Calculated properties

Crystal & Symmetry & Functional & Result \\
\hline
triclinic Co$_2$Cu$_2$NiAl$_5$ & P$\bar{1}$, #2 & PBEsol & ΔE$_f$ -0.46 eV atom⁻¹ \\
tetragonal YGaSiGe & P4/mmm, #123 & SevenNet-l3i5 (machine-learned potential) & volume 19.1 Å³ per atom \\